| crystal | symmetry | system | method | remark | result | expt. |
|---|---|---|---|---|---|---|
| Fe2P-type BaCl2 | - | -1.5% uniaxial strain along [11-20], other dimensions held | SevenNet-l3i5+D3(BJ) (machine-learned potential) | - | lowest Γ-point phonon frequency excluding acoustic modes (imaginary reported as negative) 39.78 cm⁻¹ | - |
| HgCl | I4/mmm, #139 | - | PBEsol+D3(BJ) | - | ΔE_f -0.63 eV/atom | formation enthalpy -265.22 kJ/mol for Hg2Cl2 (298 K) |
| HfGe4SiN8 | C2/m, #12 | - | PET-OMat-S (machine-learned potential) | - | bulk modulus 202 GPa | - |
| InZr2Hf | Fm-3m, #225 | - | PET-OMat-S (machine-learned potential) | - | c11 90.56 GPa; c12 96.34 GPa; c44 51.01 GPa | - |
| ZnAg2SiH8 | P3m1, #156 | - | DFT (PBE) | - | ΔE_f 0.37 eV/atom | - |
| Co3NiTi2 | Amm2 | - | SevenNet-l3i5 (machine-learned potential) | doubtful: it relaxed to a cell whose proportions differ from the given one's by over 8%; without LO-TO splitting | ω_max(Γ) 267 cm⁻¹ | - |
| Ni3Si | Pm-3m | +3.6% biaxial strain in the (111) plane, other dimensions held | DFT (PBEsol) | - | lowest Γ-point phonon frequency excluding acoustic modes (imaginary reported as negative) 164.7 cm⁻¹ | - |
| P4S5 | P2_1/m, #11 | +3.6% shear strain between [100] and [010] | SevenNet-l3i5+D3(BJ) (machine-learned potential) | doubtful: it relaxed to a cell whose proportions differ from the given one's by over 8% | strain energy per atom 0.745 meV per atom; τ 0.301 GPa | - |